First-principles data

## MoO$_2$I$_2$ on Si-precovered Mo(321) (5.4 Si/nm²), A = 1.11 nm²
RPBE//rev-vdW-DF2 results
remark: the same calculation in rev-vdW-DF2 missed its lab check on clean surfaces; it may split as it lands
adsorption energy (negative if bound): -2.27 eV

## CH$_3$CH$_2$I adsorbed on (111)-oriented iridium after prior adsorption of 1.9 C₅H₅ groups per nm², A = 1.61 nm²
rev-vdW-DF2 results
remark: this method missed its lab check on clean surfaces; the layer has a lower arrangement that the search missed
adsorption energy (negative if bound): -0.93 eV

## CH$_3$CH$_2$I/Ru(0001) with 2.5 acac nm⁻² preadsorbed, 1.59 nm² cell, acac: acetylacetonate
rev-vdW-DF2 results
remark: this method missed its lab check on clean surfaces
adsorption energy (negative if bound): -1.61 eV

## RhCp(CO)2 adsorbed on Rh(111) precovered with 7.6 CO per nm², A = 1.57 nm²
RPBE//rev-vdW-DF2 results
remark: the same calculation in rev-vdW-DF2 missed its lab check on clean surfaces
adsorption energy (negative if bound): -0.06 eV